Compound & System & Theory & Remark & Result \\
\hline
α-cristobalite SiO2(101) with 4.9 single silanols per nm² & reaction O-H* + Si(nPr)Cl3 → O-Si(nPr)Cl2* + HCl (first ligand exchange), 1.63 nm² cell & rev-vdW-DF2//r²SCAN+rVV10 & r2SCAN+rVV10 missed its lab check on barriers; a higher saddle may lie on the way & activation barrier (from the adsorbed state) 0.82 eV; transition-state energy (relative to the separated reactants) 0.28 eV; reverse barrier (from the adsorbed products) 1.16 eV; overall barrier (largest rise from any state to a later one, desorption included) 0.82 eV \\
H-terminated Si(110) (one H per surface Si atom) & etch step (*Si)(*SiH)2SiH + H2O(g) → (*SiH)2SiH(OH) + *SiH (H2O breaking the Si-Si back bond), periodic slab with a lateral area of 1.25 nm² & rev-vdW-DF2//r²SCAN+rVV10 & r2SCAN+rVV10 missed its lab check on barriers & activation barrier (from the adsorbed state) 1.40 eV; transition-state energy (relative to the separated reactants) 1.27 eV; reverse barrier 1.44 eV; overall barrier (largest rise from any state to a later one) 1.40 eV \\
NH2/NH-terminated β-Si3N4(0001) (6.0 and 6.0 nm⁻², respectively) & etch step (*N)2(*NH)Si(NH2) + H2O(g) → (*N)2Si(NH2)(OH)···*NH2 (H2O adding across the Si-N back bond (to *NH)), lateral cell area of 1.50 nm² & rev-vdW-DF2//r²SCAN+rVV10 & r2SCAN+rVV10 missed its lab check on barriers & activation barrier (from the adsorbed state) 1.89 eV; transition-state energy (relative to the separated reactants) 1.49 eV; reverse barrier 0.53 eV \\
clean strained-Si (001) surface (2×1, −1.5% in-plane strain) & reaction Ge (adatom) + Si (top layer) → Ge (top layer) + Si (adatom) (an adatom's exchange into the top layer), 2.29 nm² slab cell & r²SCAN+rVV10 & not checked against measurements; a bare dimer is flat rather than buckled in some state; a spin crossing wasn't calculated; its electronic state is in doubt & activation barrier 1.30 eV; reverse barrier 1.00 eV \\